Calculated properties

Zn_Cu (site 1 of 3) in Cu10Hg2Sb4S13 (I-42m) (substituted fraction x = 1/10) was studied in GGA-PBEsol, where its cell parameter a equals 10.24 angstrom, its c equals 10.83 angstrom, its average distance from the dopant site to its 4 nearest neighbors equals 2.337 angstrom and its relative change in mean atomic volume equals 1.215 %.
Hf_Zr in Zr4H7O (P-43m) (substituted fraction x = 1/8) was studied in GGA-PBE, where its cell parameter a equals 4.861 angstrom, its average distance from the dopant site to its 8 nearest neighbors equals 2.081 angstrom and its relative change in mean atomic volume equals -0.554 %.
TiCuAl (P3m1) was studied in GGA-PBE, where its cell parameter a equals 2.775 angstrom and its c equals 6.743 angstrom.
Within r²SCAN, Si_N in In3NP2 (P3m1) (substituted fraction x = 1/4) is found to have a cell parameter a of 4.021 angstrom, a c of 9.912 angstrom, an average distance from the dopant site to its 4 nearest neighbors of 2.577 angstrom and a relative change in mean atomic volume of 4.275 %.